{"formula": "HfZrTiN3", "sg": "P3m1", "case": "+1.5% biaxial strain in the (0001) plane", "xc": "PET-OMAD-S (machine-learned potential)", "E_strain [meV atom⁻¹]": 5.547, "mean biaxial stress (tension positive) [GPa]": 5.422}
{"formula": "TiGeO4", "sg": "Pmmm", "case": "+1% strain applied along the [100] axis", "xc": "PET-MAD-S 1.6 (machine-learned potential)", "E_strain [meV atom⁻¹]": 1.210, "axial stress under uniaxial loading (tensile positive) [GPa]": 3.905}